* InTlBi2 in I-42d: PET-MAD-S 1.6 (machine-learned potential) volume 39.7 Å³ per atom
* Hf$_{3}$BC$_{3}$ in P4/mmm: PET-OMAD-S (machine-learned potential) volume 11.6 Å³ per atom